At the r2SCAN meta-GGA level, Rh₆Zn₅Ga [Cmmm] shows a theoretical band gap of 0.0 eV.

At the HSE06 hybrid DFT level, GeVO₄ [I4₁md] shows a theoretical band gap of 2.9 eV.

According to HSE06+D3, Ag₂GeTeSe₂ [Cmc2₁] has a net magnetic moment of 0.0 μB/atom.

According to r2SCAN meta-GGA, brownmillerite Ca₂Al₂O₅ has a shear modulus of 85 GPa and a Young's modulus of 217 GPa.